1. bare monoclinic HfO2(001), surface Hf atom (bonded to 5 O, and to C of the adsorbate; 0.8 Å below the adsorbate-free surface's top heavy atom) beside intact adsorbed SiMe4, coverage 0.95 per nm²: r2SCAN+rVV10 (remark: the surface is metastable, as it has a lower form) d_min(Hf–O) 1.97 angstrom, length of the longest hafnium–oxygen bond 2.29 angstrom, Hf(surface)-C(adsorbate) bond distance 2.75 angstrom